Within r²SCAN+rVV10, In₂Ga₄O₉ in P1̄, #2 is found to have a shear modulus of 66 GPa and a modulus of elasticity of 174 GPa.
Within PBEsol, Tb₂MgGe₂ in P4/mbm, #127 is found to have a shear modulus of 59 GPa and a modulus of elasticity of 142 GPa.